First-principles data

[rMS-RPBEl] GaAlNAs in P2221, #17: DOS near E_F (about ±0.4 eV) = 0.160 states/eV per atom
[vdW-DF-cx] Sr2Rh3CuGa4 in P-4m2: DOS near E_F (about ±0.4 eV) = 0.517 states/eV per atom
[hybrid DFT (HSE06)] Pd5CuAs in P4/mmm, #123, silicon on the arsenic site, 1 of 4 replaced: DOS near E_F (about ±0.4 eV) = 0.334 states/eV per atom
[hybrid DFT (HSE06)] YScFe2CGe2 in Cm: DOS near E_F (about ±0.4 eV) = 0.352 states/eV per atom
[hybrid DFT (HSE06)] Co7P4 in P-6m2, neutral Co-on-P antisite (9-fold site), 33-atom cell: DOS near E_F (about ±0.4 eV) = 0.230 states/eV per atom, spin polarization near the Fermi level = 9.24 %, net spin magnetisation per cell = 22.11 μ_B, maximum local spin moment = 2.363 μ_B
[TM] Sc4BiS2 in P21/m, #11: DOS near E_F (about ±0.4 eV) = 0.581 states/eV per atom
[DFT (LDA)] MnAl in Pm-3m, Cr substituting for Al, 1 in 16 (remark: doubtful): DOS near E_F (about ±0.4 eV) = 1.212 states/eV per atom, spin polarization near the Fermi level = -64.33 %, net spin magnetisation per cell = 27.38 μ_B, maximum local spin moment = 1.878 μ_B
[DFT (r2SCAN)] Ti2Bi in I4/mmm, #139, lead on the bismuth site, 1 of 10 replaced: DOS near E_F (about ±0.4 eV) = 1.135 states/eV per atom
[optB88-vdW] Ir2NiGa in Fm-3m: DOS near E_F (about ±0.4 eV) = 1.002 states/eV per atom, spin polarization near the Fermi level = -17.64 %, maximum local spin moment = 0.722 μ_B
[DFT (r2SCAN)] Sc5FeZn4 in P4/mmm: DOS near E_F (about ±0.4 eV) = 0.693 states/eV per atom
[HSE12] Sn4AsSeS2 in P2/m, #10, neutral vacant sulfur site (site 1 of 2), 32-atom simulation cell: DOS near E_F (about ±0.4 eV) = 0.223 states/eV per atom
[DFT (LDA)] Ge5Si2C9 in Pm, #6: DOS near E_F (about ±0.4 eV) = 0.148 states/eV per atom
[r²SCAN+SOC] ThZn4 in I4/mmm, #139: DOS near E_F (about ±0.4 eV) = 0.498 states/eV per atom
[DFT (PBEsol)] SrYO in C2/m: DOS near E_F (about ±0.4 eV) = 0.771 states/eV per atom
[r²SCAN-L] 3R-TaSe2 in R3m, In substituting for Ta, 25% In: DOS near E_F (about ±0.4 eV) = 0.306 states/eV per atom
[MS-B86bl] BaCu6As2 in P4/mmm, #123, germanium on the arsenic site, 12.5% Ge-doped: DOS near E_F (about ±0.4 eV) = 0.312 states/eV per atom
[DFT (PBEsol)] Nb2FeB2 in P4/mbm, #127, neutral interstitial boron, 30-atom simulation cell: DOS near E_F (about ±0.4 eV) = 0.496 states/eV per atom, spin polarization near the Fermi level = 22.14 %, net spin magnetisation per cell = 9.783 μ_B, maximum local spin moment = 1.752 μ_B
[r²SCAN-L] Ca2Pt3PdAl4 in P-4m2, #115, silver on the platinum site (4-fold site), 1 of 12 replaced: DOS near E_F (about ±0.4 eV) = 0.493 states/eV per atom
[DFT (PBEsol)] YbZn2As2 in P-3m1 (remark: doubtful): DOS near E_F (about ±0.4 eV) = 2.304 states/eV per atom
[DFT (r2SCAN)] Nb10Ga3Sn3 in P1, #1: DOS near E_F (about ±0.4 eV) = 0.591 states/eV per atom
[r²SCAN+SOC] IrPd3Ge2Si2 in Pm: DOS near E_F (about ±0.4 eV) = 0.246 states/eV per atom
[HISS] Ni2Ge in P63/mmc, #194, palladium on the nickel site (11-fold site), 1 of 24 replaced: DOS near E_F (about ±0.4 eV) = 0.354 states/eV per atom
[vdW-DF2] face-centered cubic Pt, bismuth on a lattice site, 1 of 27 replaced: DOS near E_F (about ±0.4 eV) = 1.610 states/eV per atom
[DFT (r2SCAN)] Ti4Co3Pt in C2/m, #12 (remark: doubtful): DOS near E_F (about ±0.4 eV) = 0.805 states/eV per atom, spin polarization near the Fermi level = 43.92 %, maximum local spin moment = 1.582 μ_B
[SG4] La2Pt3HfGe4 in P-4m2, #115, aluminum on the platinum site (4-fold site), 8.33% Al-doped: DOS near E_F (about ±0.4 eV) = 0.397 states/eV per atom
[DFT (PBEsol)] HoPtSb in F-43m: DOS near E_F (about ±0.4 eV) = 1.883 states/eV per atom, spin polarization near the Fermi level = -82.74 %, maximum local spin moment = 3.690 μ_B
[r²SCAN+SOC] Cu4Zn8Sn in C2/m, #12, cadmium on the zinc site (14-fold site), 1 of 16 replaced: DOS near E_F (about ±0.4 eV) = 0.284 states/eV per atom
[DFT (PBEsol)] UNi2P2 in I4/mmm, #139: DOS near E_F (about ±0.4 eV) = 1.326 states/eV per atom, spin polarization near the Fermi level = 40.21 %, maximum local spin moment = 1.342 μ_B
[DFT (PBEsol)] Ta2V2CrRh in Pm, #6: DOS near E_F (about ±0.4 eV) = 0.783 states/eV per atom, enthalpy of mixing ΔH_mix from the Cmmm end members V4CrRh and Ta4CrRh = 31.06 meV per atom
[DFT (PBEsol)] TaIr in Pmma, #51, tungsten on the iridium site (site 1 of 2), 16.7% W-doped: DOS near E_F (about ±0.4 eV) = 0.727 states/eV per atom
[r²SCAN+rVV10+SOC] HfZrSnN in P-6m2, #187, neutral zirconium on the hafnium site, 32-atom simulation cell: DOS near E_F (about ±0.4 eV) = 0.421 states/eV per atom
[hybrid DFT (HSE06)] Hf4PdGa in P4/mcc, #124: DOS near E_F (about ±0.4 eV) = 0.782 states/eV per atom